Simulation summary

At the DFT-r2SCAN level, RuGe [P63/mmc] (started as NiAs type) shows a volume of 15.4 Å³ per atom.
At the PBEsol+U level, zirconium germanate [Cm] shows a computed band gap of 2.51 eV.
According to DFT-r2SCAN, Mg2Cd2ZnSe5 [Imm2] (on the lattice of Mg2Cd2ZnS5) has an onset of strong absorption (10 per μm) of 3.741 eV, a reflectance at 589 nm of 18.50 %, a refractive index at 589 nm of 2.510, an extinction coefficient at 589 nm of 0.000, a refractive index at 193 nm of 2.451 and an extinction coefficient at 193 nm of 1.861.
According to EAM (force field), PtAg15 [P-6m2] has a shear modulus (Hill average) of 32.26 GPa, a Young's modulus (Hill average) of 87.43 GPa, an elastic constant C11 of 151.8 GPa, an elastic constant C12 of 86.92 GPa, an elastic constant C13 of 62.35 GPa and an elastic constant C33 of 178.5 GPa.